We ran DFT (r2SCAN) on a Zn atom (bonded to 4 O; 2.16 Å from the defect) at an O vacancy holding two H (charge 0; as two H on metals; the missing O was bonded to 1 In, 1 Ga and 1 Zn; nearest metals Ga at 1.8 Å, Zn at 2.2 Å, In at 2.3 Å, Zn at 2.8 Å and Ga at 3.6 Å) in amorphous InGaZnO4 (remark: such values missed their lab check; a learned potential made the glass; includes a lasting rearrangement of the glass; the sign means little, as η is near 1) and found that its C_Q(⁶⁷Zn) is -19.2 MHz and its η (EFG) is 0.99. When a Zn atom (bonded to 4 O; 4.00 Å from the defect) at an O vacancy holding two H (charge 0; as two H on metals; the missing O was bonded to 2 In and 2 Zn; nearest metals Zn at 1.8 Å, In at 2.2 Å, In at 2.4 Å, Zn at 3.0 Å and Ga at 3.4 Å) in amorphous indium gallium zinc oxide with an atomic ratio of In:Ga:Zn = 1:1:2 is calculated with DFT (r2SCAN) (remark: such values missed their lab check; a learned potential made the glass), the C_Q(⁶⁷Zn) is -7.0 MHz and the η (EFG) is 0.36. When a Zn atom (bonded to 4 O; 3.88 Å from the defect) (the higher in coupling of 2 such) at an O vacancy (charge 0; the missing O was bonded to 1 In and 3 Zn; nearest metals Zn at 1.4 Å, Zn at 1.8 Å, In at 2.0 Å, Zn at 2.5 Å and Zn at 3.1 Å) in amorphous In-Zn oxide (In:Zn = 1:3) is calculated with HSE06 on r2SCAN geometries (remark: such values missed their lab check; a learned potential made the glass; the structure isn't a minimum in HSE06), the C_Q(⁶⁷Zn) is 13.1 MHz. When a Zn atom (bonded to 5 O; 3.70 Å from the defect) at an O vacancy holding one H (charge -1; as H on metal; the missing O was bonded to 2 In and 1 Ga; nearest metals Ga at 1.5 Å, In at 1.7 Å, In at 2.3 Å, Ga at 3.8 Å and In at 3.9 Å) in amorphous In-Ga-Zn oxide (In:Ga:Zn = 2:1:1) is calculated with DFT (r2SCAN) (remark: such values missed their lab check; a learned potential made the glass; metals trap two of the electrons, and in HSE06 such forms are almost never as stable as charge +1), the C_Q(⁶⁷Zn) is -10.5 MHz and the η (EFG) is 0.75.